{"compound": "Sr2P(11-20) surface", "space_group": "R-3m", "system": "thickness t = 11.1 Å", "method": "HISS", "density of states within about 0.2 eV of the Fermi level [states/eV per atom]": 0.248}
{"compound": "FeCo2Ga", "space_group": "Fm-3m", "method": "rev-vdW-DF2", "density of states within about 0.2 eV of the Fermi level [states/eV per atom]": 0.304, "mean Fermi velocity [10⁵ m/s]": 5.629, "spin polarisation near the Fermi level [%]": 42.76, "largest spin moment on one atom [μB]": 2.702}
{"compound": "Ta2CrSe6", "space_group": "C2/m", "system": "atomically thin sheet, 1-layer", "method": "r2SCAN+rVV10", "density of states within about 0.2 eV of the Fermi level [states/eV per atom]": 0.288, "spin polarisation near the Fermi level [%]": -46.51, "largest spin moment on one atom [μB]": 2.927}
{"compound": "BaAgSi(11-20) surface", "space_group": "P6_3/mmc", "system": "thickness t = 4.4 Å", "method": "MS0", "density of states within about 0.2 eV of the Fermi level [states/eV per atom]": 0.806}
{"compound": "Sc2SbTe(11-20) surface", "space_group": "R3m", "system": "thickness t = 6.0 Å", "method": "rev-vdW-DF2", "density of states within about 0.2 eV of the Fermi level [states/eV per atom]": 0.709}
{"compound": "Pt3Si", "space_group": "C2/m", "system": "(110) surface, 9.1 Å film", "method": "PBEsol", "density of states within about 0.2 eV of the Fermi level [states/eV per atom]": 0.653}
{"compound": "LaYPt2", "space_group": "Amm2", "system": "(110) surface, 10.2 Å film", "method": "MS-B86bl", "density of states within about 0.2 eV of the Fermi level [states/eV per atom]": 0.791}
{"compound": "Ir2Co3Ag(11-20) surface", "space_group": "P3m1", "system": "thickness t = 5.3 Å", "method": "PBEsol", "density of states within about 0.2 eV of the Fermi level [states/eV per atom]": 1.222, "spin polarisation near the Fermi level [%]": -30.28, "largest spin moment on one atom [μB]": 1.925}
{"compound": "Ir2CoAl4(0001) surface", "space_group": "R-3m", "system": "thickness t = 19.9 Å", "method": "r2SCAN+rVV10", "density of states within about 0.2 eV of the Fermi level [states/eV per atom]": 0.500}
{"compound": "MnFeB2(010) surface", "space_group": "Amm2", "system": "thickness t = 8.7 Å", "method": "r2SCAN", "density of states within about 0.2 eV of the Fermi level [states/eV per atom]": 0.416, "spin polarisation near the Fermi level [%]": -21.03, "largest spin moment on one atom [μB]": 3.352}
{"compound": "VNi", "space_group": "P4/mmm", "method": "PBEsol", "density of states within about 0.2 eV of the Fermi level [states/eV per atom]": 0.893, "mean Fermi velocity [10⁵ m/s]": 3.731, "shear modulus (Hill average) [GPa]": 92.95, "Young's modulus (Hill average) [GPa]": 245.6, "elastic constant C11 [GPa]": 409.8, "elastic constant C12 [GPa]": 104.8}
{"compound": "manganese disulfide", "space_group": "P6_3mc", "system": "atomically thin sheet, 4-layer-thick film", "method": "rev-vdW-DF2", "density of states within about 0.2 eV of the Fermi level [states/eV per atom]": 0.462, "spin polarisation near the Fermi level [%]": -15.20, "largest spin moment on one atom [μB]": 2.723}
{"compound": "KAu3Sn3", "space_group": "Pmmn", "system": "(100) surface, 9.3 Å film", "method": "HSE12s", "remark": "doubtful: the k-mesh, or the interpolation on it, may be too coarse", "density of states within about 0.2 eV of the Fermi level [states/eV per atom]": 0.231}
{"compound": "LaScAgGa", "system": "(110) film, about 13 Å thick, with Al for the outermost Ga", "method": "HSE06", "density of states within about 0.2 eV of the Fermi level [states/eV per atom]": 0.572}
{"compound": "V3Se4(110) surface", "space_group": "C2/m", "system": "thickness t = 12.8 Å", "method": "PBEsol", "remark": "not the ground state", "density of states within about 0.2 eV of the Fermi level [states/eV per atom]": 0.659, "spin polarisation near the Fermi level [%]": 27.90, "largest spin moment on one atom [μB]": 1.722}
{"compound": "Mg2AuSn(110) surface", "space_group": "P4/mmm", "system": "thickness t = 11.5 Å", "method": "HSE06", "remark": "doubtful", "density of states within about 0.2 eV of the Fermi level [states/eV per atom]": 0.339}
{"compound": "SrMgPd", "system": "(100) film, about 8 Å thick, with Au for the outermost Pd", "method": "HSE06", "remark": "doubtful", "density of states within about 0.2 eV of the Fermi level [states/eV per atom]": 0.426}
{"compound": "MgLa2NbO6", "space_group": "R-3", "method": "r2SCAN+rVV10", "density of states within about 0.2 eV of the Fermi level [states/eV per atom]": 0.445}
{"compound": "Au2PdSn(100) surface", "space_group": "I-4m2", "system": "thickness t = 6.1 Å", "method": "r2SCAN+SOC", "remark": "doubtful", "density of states within about 0.2 eV of the Fermi level [states/eV per atom]": 0.408}
{"compound": "Cr8Ru5", "system": "slab model of the (10-11) surface, ~8 Å thick, outermost Cr replaced by Ta", "method": "r2SCAN", "density of states within about 0.2 eV of the Fermi level [states/eV per atom]": 1.141}
{"compound": "Cu3In2(0001) surface", "space_group": "P-3m1", "system": "thickness t = 16.1 Å", "method": "HSE06", "density of states within about 0.2 eV of the Fermi level [states/eV per atom]": 0.269}
{"compound": "La2Sc2Sb2P(100) surface", "space_group": "I4/mmm", "system": "thickness t = 12.0 Å", "method": "r2SCAN", "density of states within about 0.2 eV of the Fermi level [states/eV per atom]": 1.004}
{"compound": "NbWSi2C4", "space_group": "P3m1", "system": "(11-20) surface, 4.7 Å film", "method": "HSE06", "density of states within about 0.2 eV of the Fermi level [states/eV per atom]": 0.146}
{"compound": "ordered Ga0.7Al0.3(110) surface", "space_group": "C2/m", "system": "thickness t = 7.7 Å", "method": "HSE06", "density of states within about 0.2 eV of the Fermi level [states/eV per atom]": 0.293}